Computed values

compound & space group & system & method & remark & result \\
\hline
the gas-phase dissociative ionization e⁻ + W(OH)4 → W(OH)3⁺ + OH + 2 e⁻ & - & - & PBE0-D3(BJ)//ωB97X-D3(BJ) & not checked against measurements & thermodynamic threshold energy at 0 K 10.68 eV \\
lutetium osmium silicide LuOs$_2$Si$_2$ & I4/mmm & - & RPBE & not checked against measurements & a-axis ρ₀λ figure of merit in the constant-mean-free-path approximation 13.3 ×10⁻¹⁶ Ω m²; ρλ along the c axis at constant λ 9.69 ×10⁻¹⁶ Ω m²; (ρ₀λ)_avg, average over transport directions, constant mean free path 11.9 ×10⁻¹⁶ Ω m² \\
pristine tungsten (100) surface & - & one impact of a neutral 25 eV He atom, incident along the normal, on a line that passes 0.19 Å from W 1.5 Å below the top and 0.21 Å from W 4.7 Å below the top, slab at 0 K, depths below the host's highest atom, negative above it & r2SCAN molecular dynamics & one trajectory, not a mean & projectile kinetic energy at 11.1 fs 1.43 eV; projectile kinetic energy at 13.7 fs 18.19 eV; projectile kinetic energy at 17.8 fs 22.02 eV; projectile kinetic energy at 19.8 fs 22.69 eV; projectile kinetic energy at 21.8 fs 22.99 eV; projectile kinetic energy at 25.6 fs 23.21 eV \\
(2×2) phase of fcc-site O on Ir(111) at 1/4 ML coverage & - & C atom (bonded to O and Mo, and to O of the surface) of intact adsorbed Mo(CO)6, adsorbate coverage of 0.98 per nm² & PBEsol ΔSCF on r2SCAN+rVV10 geometries & not checked against measurements; partly dissociated, with a bond stretched by over 18%; at best metastable, as a reacted form is lower; a bond of the surface opens & C 1s core-level shift (work function of the adsorbate-free surface added) with respect to C bound to O and Mo in gaseous molybdenum hexacarbonyl -0.84 eV \\
reaction Ru(chd)* + O* → Ru(cyclo[CH2CHCHCHCHCH])* + OH* on Ru(0001) & - & chd: 1,3-cyclohexadiene & rev-vdW-DF2 & this method missed its lab check & E$_{TS}$ − E$_{IS}$, with the reactants adsorbed separately as the initial state 1.32 eV \\
amorphous oxide of In and Ga in the atomic ratio 3:1 & - & O atom (neighbours In at 2.14 Å (which has 5 O), In at 2.18 Å (6 O), In at 2.29 Å (4 O), In at 2.34 Å (6 O); 2.76 Å from the defect) at an O vacancy (charge 0; the missing O was bonded to 3 In; nearest metals In at 1.7 Å, In at 2.0 Å, In at 2.1 Å, In at 3.7 Å and In at 3.7 Å) & HSE06 on r2SCAN geometries & such values missed their lab check; a learned potential made the glass; the structure isn't a minimum in HSE06; it may ionize in a larger cell; the sign means little, as η is near 1 & nuclear quadrupole coupling constant C_Q of ¹⁷O -1.52 MHz; quadrupolar asymmetry parameter η$_Q$ 0.91 \\
otherwise clean Si(001)-2×1 with an in-plane strain of +1.5% & - & reaction SiH2* → SiH* + H* (decomposition of an adsorbed fragment; the group's H moves to a surface Si atom that is bonded to its site) bridging neighbouring atoms of two dimers in one row (Si and Si), 2.44 nm² simulation cell & HSE06-D3(BJ)//r2SCAN+rVV10 & r2SCAN+rVV10 missed its lab check on barriers; a bare dimer is flat rather than buckled in some state; a state with two lone dangling bonds may have a lower, spin-polarized form; on this stretched face a flat dimer may be lower & forward reaction barrier, E$_a$,fwd 1.08 eV; reverse activation energy 0.92 eV \\
polar orthorhombic (Pca21) ZrO2 with La on 6.25% of the cation sites, Ga on 6.25% of the cation sites and compensating vacancies on 3.12% of the O sites & - & stress-free, one quasi-random Zr28La2Ga2O62 cell & HSE06 on r2SCAN+rVV10 geometries & not checked against measurements; the polar phase is strongly distorted & calculated E$_g$ (counting any defect levels) 5.10 eV \\
α-quartz SiO2 & P3221 & interstitial N, charge +1, C1 symmetry & RPBE at r2SCAN's lattice & - & bond length r(N–O) in the defect centre 1.223 Å \\
splitting of adsorbed SiI$_4$ into adsorbed SiI$_3$ and one iodine adatom on the silicon-terminated (210) face of TiSi (axis lengths b < c < a) & - & - & r2SCAN+rVV10//rev-vdW-DF2 & not checked against measurements; an adsorbate has partly split & ΔE$_{rxn}$ (species adsorbed separately) -0.29 eV \\
a 4-layer stack of WS2 in AbA CaC AbA BcB stacking & - & sites lettered from the bottom, anions in capitals & rev-vdW-DF2 & not checked against measurements & distance between neighboring atomic planes at the interface of layers 1 and 2 from the bottom 3.052 Å; distance between neighboring atomic planes at the interface of layers 2 and 3 from the bottom 3.050 Å; distance between neighboring atomic planes at the interface of layers 3 and 4 from the bottom 3.051 Å \\
hydroxylated m-HfO$_2$(001) [7.6 bridging OH nm⁻²] & - & etch step *Hf + *OH + HBr(g) → *Hf-Br + H2O(g) (HBr turning OH into H2O), in-plane supercell area: 1.06 nm2 & RPBE//r2SCAN+rVV10 & not checked against measurements & E$_{ads}$ of the reactant prior to reaction (more negative = stronger binding) 0.05 eV; reaction energy at infinite separation of both reactants and products 0.20 eV \\
InGaZnO$_4$ with an amorphous structure & - & O atom (bonded to 1 In and 3 Zn; 3.44 Å from the defect) at interstitial H (charge +1; as a hydroxyl; nearest metals Zn at 2.2 Å, Zn at 2.4 Å, In at 2.5 Å, Ga at 2.7 Å and Ga at 2.8 Å) & r2SCAN meta-GGA & such values missed their lab check; a learned potential made the glass & nuclear quadrupole coupling constant C_Q of ¹⁷O 2.51 MHz; quadrupolar asymmetry parameter η$_Q$ 0.84 \\
CH$_2$CNH* -> CH$_2$CN* + H* on δ-Ni$_2$Si(100) with Ni termination, in the b < a < c setting & - & - & optB88-vdW//rev-vdW-DF2 & the same calculation in rev-vdW-DF2 missed its lab check & activation energy from the adsorbed reactant 1.14 eV; transition-state energy relative to the gas-phase reactant -0.81 eV \\
gaseous TiCl3(OSiMe3)⁺ & - & doublet, cation of: trichloro(trimethylsiloxo)titanium & ωB97X-D3(BJ) & - & Hirshfeld spin population on the trimethylsiloxo ligand 0.99 \\
gas-phase ion-pair formation e⁻ + SeH(SMe) → SeH⁻ + SMe⁺ + e⁻ & - & - & r2SCAN-D4//ωB97X-D3(BJ) & not checked against measurements & thermodynamic threshold energy at 0 K 9.27 eV \\